First-principles data

* epsilon-silver vanadium oxide, Vac$_\text{Ag}$, equilibrated with the crystal's decomposition phases: r2SCAN with HSE06 band edges (remark: further charges may be stable) formation energy with the Fermi level at midgap 1.38 eV
* Bi2Si3O9 (P63/m), interstitial Bi: r2SCAN with HSE06 band edges (remark: further charges may be stable) transition level ε(+3/+2) measured from the VBM 2.61 eV, transition level ε(+3/+2) measured down from the CBM 2.48 eV, transition level ε(+2/+1) measured from the VBM 3.19 eV, transition level ε(+2/+1) measured down from the CBM 1.90 eV, transition level ε(+1/-1) measured from the VBM 3.71 eV, transition level ε(+1/-1) measured down from the CBM 1.38 eV
* Sr$_{2.7}$Ba$_{0.3}$V$_{2}$O$_{8}$ (R-3m), randomly mixed alloy: r2SCAN (remark: The cell didn't keep the structure that is given, since the atoms of one kind of site moved 0.20 Å together, so its values are those of a distorted form) formation energy from the elements -3.12 eV per atom
* yttrium platinum antimonide (F-43m), (110)-oriented surface, top layer YPtSb, then YPtSb, from the bulk band edges: r2SCAN ionisation energy 3.71 eV
* Bi$_{2}$S$_{1.5}$Se$_{1.5}$ (Pnma), randomly mixed alloy: r2SCAN+rVV10 formation energy from the elements -0.43 eV per atom
* CaCu$_{2}$O$_{4}$ (I4$_{1}$/a), Fe$_\text{Cu}$, equilibrated with the crystal's decomposition phases: r2SCAN with HSE06 band edges formation energy at the VBM for charge state +1 -1.13 eV, formation energy at the VBM for charge state 0 0.49 eV
* L-SbOF (Pnma), (101) surface, ending in F over Sb, from the bulk band edges: HSE06 ionisation energy 6.01 eV
* ScPdZn (Cmcm), (130)-oriented surface, top layer Pd, then Sc: r2SCAN γ$_{surf}$ 1.31 J m⁻²
* silver metasilicate (P2$_{1}$2$_{1}$2$_{1}$), V$_\text{Ag}$, 4a position with (x, y, z) = (0.02, 0.09, 0.28): r2SCAN with HSE06 band edges (remark: further charges may be stable) transition level ε(0/-1) measured from the VBM 0.75 eV, transition level ε(0/-1) measured down from the CBM 1.27 eV
* BiRuO$_{4}$ (C2/c), (11-1)-oriented surface, top layer O, then a half layer of Bi and O: r2SCAN mean tensile surface stress (τ$_{11}$ + τ$_{22}$)/2 -0.4 N/m
* Cu$_{2}$ScO$_{4}$ (C2/c), (110)-oriented surface, top layer a half layer of Cu, then ScO, from the bulk band edges: r2SCAN CBM depth below vacuum 5.74 eV
* NaLa2OsO6 (P21/c), (001) surface, ending in half a plane of La over O, from the bulk band edges: HSE06 ionisation energy 3.51 eV